| formula | space group | theory | result |
|---|---|---|---|
| tetragonal Zn₆BaGe₂ | P4/mmm | DFT-r2SCAN | average net Bader charge per Ba atom 1.24 e; average net Bader charge per Zn atom 0.04 e; average net Bader charge per Ge atom -0.75 e |
| Y3Ag3Ge2Si | P-62m | DFT-r2SCAN | average net Bader charge per Y atom 1.68 e; average net Bader charge per Ag atom -0.48 e; average net Bader charge per Ge atom -1.41 e; average net Bader charge per Si atom -0.78 e |